{"compound": "LiTlTiF6", "space_group": "P312", "system": "+1.5% biaxial strain in the (0001) plane", "method": "PBEsol", "ΔE vs. the undeformed cell [meV atom⁻¹]": 0.666, "average in-plane stress (tensile positive) [GPa]": 0.801}
{"compound": "Sc₄Fe", "space_group": "I4/m", "system": "+3% uniaxial strain along [001]", "method": "PET-OMat-S (machine-learned potential)", "ΔE vs. the undeformed cell [meV atom⁻¹]": 5.275, "σ (uniaxial, tension positive) [GPa]": 2.696}